C15 HfW₂, Zr substitutional on Hf, 1/8 substitution | r2SCAN | near-Fermi-level density of states (DOS, window half-width ≈ 0.4 eV): 0.415 states/eV per atom